PBEsol predicts that a neutral Ca monovacancy (V(Ca)) (13-fold site) in AgPd2Ca3 (P4/mmm) (relative to the pure elements, supercell of 24 atoms) has a defect formation enthalpy ΔHf of 2.12 eV.
rev-vdW-DF2 gives Sn3MoHfSe10 (Cm) a formation energy from the elements of -0.50 eV/atom.
PET-OMat-S (machine-learned potential) predicts that N substituting for S (site 2 of 2) in Zn3S2Se (P-4m2) (1 in 16) has a substitutional energy of 2.50 eV.
vdW-DF2 predicts that the (100) surface of Ag5Pd (Cmmm) (6.1 Å thick film) has an E_vac − EF of 4.90 eV.
HISS predicts that the (001) surface of AlFeGe (P4/nmm) (10.9 Å thick film) (remark: doubtful: it includes the strain energy of another functional's geometry) has a surface energy γ of 1.54 J/m2.
vdW-DF2 predicts that AsSe2 (C2/m) (remark: doubtful: it includes the strain energy of another functional's geometry) has a formation energy from the elements of 0.07 eV/atom.
LDA predicts that Cu4Ni2Sc (I4/mmm) has a calculated band gap Eg of 0.00 eV.
LDA predicts that InAu2Mg3Ge3 (Cm) has an electronic density of states near the Fermi level (within about 0.4 eV) of 0.314 states/eV per atom.
PBEsol gives Pt2NiI9 (P321) a ρ_calc of 7.028 g/cm^3, an avg. NN distance rNN of 2.700 angstrom, an a of 6.692 angstrom, a unit-cell edge length c of 9.692 angstrom, a mean interatomic distance between platinum and its 6 nearest neighbouring atoms of 2.703 angstrom and a mean interatomic distance between nickel and its 6 nearest neighbouring atoms of 2.724 angstrom.
HISS gives the (001) surface of MgBa2O3 (C2/c) (6.2 Å thick film) an EA of 1.19 eV.
r2SCAN+rVV10 predicts that a neutral P monovacancy (V(P)) in Sc8P3Te3S (R-3m) (simulation box of 30 atoms) has an electronic density of states near the Fermi level (within about 0.4 eV) of 0.524 states/eV per atom.
r2SCAN predicts that a Re dopant on a Ti site (Re(Ti)) in rutile titania (1-in-16 replacement) (remark: doubtful: two programs disagree under PBEsol) has a highest spin moment of any atom of 1.502 Bohr magnetons.
HSE06+D3 gives Sb2Bi2Se3Te3 (Cm) a calculated band gap Eg of 0.56 eV.
As measured, CdCu2SiS4 (Pmn21) has a band gap of 2.45 eV (wurtz-stannite, 300 K, indirect). DD-RSH-CAM gives wurtz-stannite CdCu2SiS4 a calculated widest DOS gap near the Fermi level EF of 3.018 eV and a calculated energy gap between occupied and unoccupied states of 3.018 eV.
HSE06 predicts that the (10-10) surface of AlCo5 (P-62m) (14.9 Å thick film) (remark: doubtful: it includes the strain energy of another functional's geometry) has a surface energy γ of 1.23 J/m2.
vdW-DF2 gives a Cd dopant on an In site (Cd(In)) (site 2 of 4) in Ga3In5Ba2 (C222) (1-in-15 replacement) (remark: doubtful: it includes the strain energy of another functional's geometry) a substitutional energy of -0.10 eV.
MS1 predicts that the (100) surface of PbMgSe2 (C2/m) (10.1 Å thick film) has an EA of 3.60 eV.
PBEsol gives the (100) surface of HgBaAsF (P4/nmm) (4.4 Å thick film) an EA of 3.22 eV.
r2SCAN+SOC gives a neutral Cu monovacancy (V(Cu)) in CuRh2Nb (P4/mmm) (relative to the pure elements, supercell of 32 atoms) a defect formation enthalpy ΔHf of 1.70 eV.
MACE-MPA-0 (machine-learned potential) gives Cs4CuAg3O4 (Fmm2) an aggregate shear-wave velocity VS of 1.215 km s⁻¹ and an elastic Debye temperature θD of 134.7 K.
r2SCAN gives a neutral Sc-on-In antisite (site 1 of 2) in ScIn2AlN4 (P3m1) (32-atom cell, from the pure elements) a defect formation enthalpy ΔHf of -3.58 eV.
PBEsol gives the (11-20) surface of InY2P (R-3m) (7.7 Å thick film) a calculated band gap Eg of 0.00 eV.
r2SCAN gives V substituting for Nb in NbMoB2 (Amm2) (1 in 7) an electronic density of states near the Fermi level (within about 0.4 eV) of 0.374 states/eV per atom.
rVV10 gives Hf2TiSnS8 (C2/m) a volume per atom of 22.4 Å^3/atom.